Computed values

Within r2SCAN+rVV10, Ge30S50Se20 glass (remark: a learned potential made the glass) is found to have a density (d) of 3.106 g/cm³, a modulus of elasticity of 14.9 GPa, a mean number of nearest neighbours of 2.60, an average bond length of 2.268 angstrom and a formation energy E_f of -0.233 eV per atom. amorphous Ge17Te63Se20 was studied in r2SCAN+rVV10 (remark: a learned potential made the glass), where its density (d) equals 5.200 g/cm³, its modulus of elasticity equals 18.3 GPa, its mean number of nearest neighbours equals 2.42, its average bond length equals 2.634 angstrom and its formation energy E_f equals 0.0157 eV per atom. 59.2SiO2–25.4Y2O3–15.5Al2O3 glass (mol%) was studied in a learned potential, where its mass per unit volume equals 3.528 g/cm³, its number density n equals 74.67 atoms/nm³ and its average cation coordination equals 5.022. Within r2SCAN+rVV10, 59.4Al2O3–29.2B2O3–11.3SiO2 glass (mol%) (remark: a learned potential made the glass) is found to have a density (d) of 2.696 g/cm³, a modulus of elasticity of 107 GPa, an average cation CN of 4.12, an average bond length of 1.702 angstrom and a formation energy E_f of -2.96 eV per atom. Within a learned potential, amorphous Ge40Ga15Sb5S40 is found to have a mass per unit volume of 4.014 g/cm³, a number density n of 41.38 atoms/nm³ and a mean number of nearest neighbours per atom of 3.308. Within r2SCAN+rVV10, amorphous Zr50Pb25Ti25 oxide (remark: a learned potential made the glass) is found to have a density (d) of 5.874 g/cm³, a modulus of elasticity of 89.3 GPa, an average cation CN of 5.85, an average bond length of 2.165 angstrom and a formation energy E_f of -3.12 eV per atom. Within r2SCAN meta-GGA, glassy Ca70Zr20La10 (remark: a learned potential made the glass) is found to have a density (d) of 2.579 g/cm³, a mean number of nearest neighbours of 12.2, an average bond length of 3.788 angstrom and a formation energy E_f of 0.159 eV per atom. Within r2SCAN+rVV10, amorphous Si61K30P9 oxide (remark: a learned potential made the glass) is found to have a density (d) of 2.275 g/cm³, a modulus of elasticity of 37.3 GPa, an average cation CN of 4.83, an average bond length of 2.151 angstrom and a formation energy E_f of -2.79 eV per atom.